First-principles data

- Ga2TeSe [R3m], sheet, 3 layers: r2SCAN+D3(BJ) (remark: doubtful) ionization energy 4.63 eV
- monoclinic GaNbO4(100) surface [C2/m, monoclinic], 6.0 Å film: HSE06@PBE ionization energy 8.75 eV
- tetragonal Sr2ZrTiO6(100) surface [I4/m, tetragonal], 5.6 Å film: LDA+U ionization energy 5.34 eV
- trigonal SnSi2(11-20) surface [P3m1, trigonal], 4.1 Å film, hydrogen-capped: HSE06@PBE ionization energy 5.40 eV